When the AgCu<sub>2</sub> (110) surface (space group I4/mmm, no. 139) (5.7 Å slab) is calculated with r2SCAN, the electronic density of states near the Fermi level (within about 0.2 eV) is 0.331 states/eV per atom.

We ran mBEEF on the (101) surface of TiNb2Ga4 (space group I4/mmm) (12.6 Å film) and found that its electronic density of states near the Fermi level (within about 0.2 eV) is 0.506 states/eV per atom.

When a thin (101)-oriented layer of Ti<sub>3</sub>Ir<sub>2</sub>Pt (thickness ≈ 11 Å, indexed as {301} in the underlying tetragonal cell) is calculated with r2SCAN, the electronic density of states near the Fermi level (within about 0.2 eV) is 0.789 states/eV per atom.

We ran r2SCAN on a thin (101)-oriented layer of GdCo<sub>2</sub>B<sub>2</sub> (≈10-Å-thick layer) (remark: doubtful) and found that its electronic density of states near the Fermi level (within about 0.2 eV) is 0.407 states/eV per atom, its spin polarisation in the vicinity of the Fermi level is -1.77 % and its highest spin magnetic moment among all atomic sites is 7.164 Bohr magnetons.

When the ordered Ag<sub>3</sub>In<sub>0.5</sub>Al<sub>0.5</sub> (11-20) surface (space group R-3, no. 148) (7.6 Å slab) is calculated with HSEsol, the electronic density of states near the Fermi level (within about 0.2 eV) is 0.289 states/eV per atom.

When the Mg<sub>3</sub>Y<sub>3</sub>AgZn<sub>2</sub> (10-10) surface (space group P-62m, no. 189) (19.4 Å slab) is calculated with PBEsol, the electronic density of states near the Fermi level (within about 0.2 eV) is 1.048 states/eV per atom.

We ran r²SCAN+SOC on the LaZn<sub>4</sub> (100) surface (space group Cmcm, no. 63) (12.5 Å slab) (remark: doubtful) and found that its electronic density of states near the Fermi level (within about 0.2 eV) is 0.594 states/eV per atom.

We ran PBEsol on the (10-10) surface of AlNbC2 (space group R-3m) (9.0 Å film) and found that its electronic density of states near the Fermi level (within about 0.2 eV) is 0.348 states/eV per atom.

We ran LDA on a thin (100)-oriented layer of TiPt<sub>3</sub> (thickness ≈ 8 Å, Ni substituted for the outermost Pt) and found that its electronic density of states near the Fermi level (within about 0.2 eV) is 1.097 states/eV per atom.

We ran LDA on the IrRh<sub>4</sub> (110) surface (space group I4/m, no. 87) (4.2 Å slab) and found that its electronic density of states near the Fermi level (within about 0.2 eV) is 2.326 states/eV per atom.

When the HoAgTe<sub>2</sub> (100) surface (space group P-42<sub>1</sub>m, no. 113) (3.5 Å slab) is calculated with PBEsol, the electronic density of states near the Fermi level (within about 0.2 eV) is 0.912 states/eV per atom, the spin polarisation in the vicinity of the Fermi level is -52.54 % and the highest spin magnetic moment among all atomic sites is 3.527 Bohr magnetons.

When the HfPtNiZn (100) surface (space group I-4m2, no. 119) (5.9 Å slab) is calculated with PBEsol, the electronic density of states near the Fermi level (within about 0.2 eV) is 0.724 states/eV per atom.